{"compound": "Ni(CH2CHCH2)Cp adsorbed on Al/Ni-terminated NiAl(110) precovered with 3.2 I per nm²", "system": "0.94 nm² cell", "method": "rev-vdW-DF2", "largest Ni-C bond length inside the adsorbate [angstrom]": 2.15, "d_max(C-C) within the adsorbate [angstrom]": 1.44}